Computed values

We ran PBEsol (partly with r2SCAN force constants) + T-matrix and Boltzmann transport on Cl_{i} in diamond cubic silicon (charge +1, no free-carrier scattering, 1e20 defects/cm³, 300 K, relaxation-time approximation) (remark: the same calculation in r2SCAN missed its lab check on dopants that give free carriers; from a small supercell, whose images affect the defect strongly; rough, as an atom is too loosely held to be harmonic) and found that its phonon frequency (below which 50% of the heat is carried) is 1.7 THz and its phonon mean free path (below which 50% of the heat is carried) is 1100 nm.

When vanadium substituting for Hf in monoclinic hafnium dioxide (charge +1, no free-carrier scattering, 1e20 defects/cm³, 300 K, relaxation-time approximation) is calculated with r2SCAN + T-matrix and Boltzmann transport (remark: this method missed its lab check on dopants that give free carriers; the defect's scattering is probably a little low; the host's anharmonic force constants fit less well than usual), the phonon frequency (below which 50% of the heat is carried) is 2.1 THz and the phonon mean free path (below which 50% of the heat is carried) is 36 nm.

We ran PBEsol (partly with r2SCAN force constants) + T-matrix and Boltzmann transport on Au_{C} in diamond (carbon) (charge -1, 2 unpaired electrons, no free-carrier scattering, 1e20 defects/cm³, 300 K, relaxation-time approximation) (remark: the same calculation in r2SCAN missed its lab check on dopants that give free carriers; leaves out scattering by the defect's spin or reorientation; rough, as its spin state depends on the k-points) and found that its phonon frequency (below which 50% of the heat is carried) is 17 THz and its phonon mean free path (below which 50% of the heat is carried) is 62 nm.

When Cl on P's site in zinc-blende InP [F-43m] (charge +2, no free-carrier scattering, 1e20 defects/cm³, 300 K, relaxation-time approximation) is calculated with r2SCAN + T-matrix and Boltzmann transport (remark: this method missed its lab check on dopants that give free carriers; the defect's scattering is probably a little low), the phonon frequency (below which 50% of the heat is carried) is 0.89 THz and the phonon mean free path (below which 50% of the heat is carried) is 530 nm.

We ran HSE06 (partly with r2SCAN force constants) + T-matrix and Boltzmann transport on Te_{C} in 3C-silicon carbide [F-43m] (charge +2, no free-carrier scattering, 1e20 defects/cm³, 300 K, relaxation-time approximation) (remark: the same calculation in r2SCAN missed its lab check on dopants that give free carriers; the defect's scattering is probably a little low; may not be converged in the phonon mesh) and found that its phonon frequency (below which 50% of the heat is carried) is 2.6 THz and its phonon mean free path (below which 50% of the heat is carried) is 660 nm.

We ran r2SCAN + T-matrix and Boltzmann transport on Mg_{B} in zinc blende boron phosphide (charge -1, no free-carrier scattering, 1e20 defects/cm³, 300 K, relaxation-time approximation) (remark: this method missed its lab check on dopants that give free carriers) and found that its phonon frequency (below which 50% of the heat is carried) is 3.0 THz and its phonon mean free path (below which 50% of the heat is carried) is 710 nm.

We ran r2SCAN + T-matrix and Boltzmann transport on Co_{Ga} in hexagonal gallium(III) nitride (charge -1, 3 unpaired electrons, no free-carrier scattering, 1e20 defects/cm³, 300 K, relaxation-time approximation) (remark: this method missed its lab check on dopants that give free carriers; the defect's scattering is probably a little low; leaves out scattering by the defect's spin or reorientation) and found that its phonon frequency (below which 50% of the heat is carried) is 2.8 THz and its phonon mean free path (below which 50% of the heat is carried) is 530 nm.

We ran r2SCAN + T-matrix and Boltzmann transport on O_{i} in beta-silicon nitride (charge -2, no free-carrier scattering, 1e20 defects/cm³, 300 K, relaxation-time approximation) (remark: this method missed its lab check on dopants that give free carriers; the defect's scattering is probably a little low; this method makes the pure crystal's conductivity far too high) and found that its phonon frequency (below which 50% of the heat is carried) is 3.4 THz and its phonon mean free path (below which 50% of the heat is carried) is 460 nm.

When N_{As} in cubic indium(III) arsenide [F-43m] (neutral, 1e20 defects/cm³, 300 K, relaxation-time approximation) is calculated with HSE06 (partly with r2SCAN force constants) + T-matrix and Boltzmann transport (remark: the same calculation in r2SCAN missed its lab check), the phonon frequency (below which 50% of the heat is carried) is 1.0 THz and the phonon mean free path (below which 50% of the heat is carried) is 470 nm.

We ran HSE06 (partly with r2SCAN force constants) + T-matrix and Boltzmann transport on Ti_{Ga} in alpha-gallia (charge +1, no free-carrier scattering, 1e20 defects/cm³, 300 K, relaxation-time approximation) (remark: the same calculation in r2SCAN missed its lab check on dopants that give free carriers; the defect's scattering is probably a little low) and found that its phonon frequency (below which 50% of the heat is carried) is 2.6 THz and its phonon mean free path (below which 50% of the heat is carried) is 60 nm.

When Sb_{As} in cubic boron arsenide [F-43m] (neutral, 1e20 defects/cm³, 300 K, relaxation-time approximation) is calculated with r2SCAN + T-matrix and Boltzmann transport (remark: this method missed its lab check), the phonon frequency (below which 50% of the heat is carried) is 4.6 THz and the phonon mean free path (below which 50% of the heat is carried) is 210 nm.

When H_{i} in zinc blende Ge0.5Si0.5 [F-43m] (ordered model, charge -1, no free-carrier scattering, 1e20 defects/cm³, 300 K, relaxation-time approximation) is calculated with r2SCAN + T-matrix and Boltzmann transport (remark: this method missed its lab check on dopants that give free carriers; the real, disordered material conducts heat much less well), the phonon frequency (below which 50% of the heat is carried) is 1.8 THz and the phonon mean free path (below which 50% of the heat is carried) is 880 nm.

When H on P's site in zinc-blende GaP [F-43m] (neutral, H relaxed off the site, like an interstitial beside a vacancy, 1e20 defects/cm³, 300 K, relaxation-time approximation) is calculated with HSE06 (partly with r2SCAN force constants) + T-matrix and Boltzmann transport (remark: the same calculation in r2SCAN missed its lab check), the phonon frequency (below which 50% of the heat is carried) is 1.2 THz and the phonon mean free path (below which 50% of the heat is carried) is 800 nm.

When N_{Sb} in zinc blende aluminum antimonide (neutral, 1e20 defects/cm³, 300 K, relaxation-time approximation) is calculated with HSE06 (partly with r2SCAN force constants) + T-matrix and Boltzmann transport (remark: the same calculation in r2SCAN missed its lab check), the phonon frequency (below which 50% of the heat is carried) is 1.1 THz and the phonon mean free path (below which 50% of the heat is carried) is 640 nm.

When Co_{B} in zinc blende boron nitride (charge -1, 3 unpaired electrons, no free-carrier scattering, 1e20 defects/cm³, 300 K, relaxation-time approximation) is calculated with PBEsol (partly with r2SCAN force constants) + T-matrix and Boltzmann transport (remark: the same calculation in r2SCAN missed its lab check on dopants that give free carriers; the defect's scattering is probably a little low; leaves out scattering by the defect's spin or reorientation), the phonon frequency (below which 50% of the heat is carried) is 11 THz and the phonon mean free path (below which 50% of the heat is carried) is 94 nm.

We ran r2SCAN + T-matrix and Boltzmann transport on Sn_{Ga} in indium gallium zinc oxide (ZnInGaO4) [R3m] (ordered model, charge +1, no free-carrier scattering, 1e20 defects/cm³, 300 K, relaxation-time approximation) (remark: this method missed its lab check on dopants that give free carriers; the defect's scattering is probably a little low; the real, disordered material conducts heat much less well) and found that its phonon frequency (below which 50% of the heat is carried) is 1.7 THz and its phonon mean free path (below which 50% of the heat is carried) is 210 nm.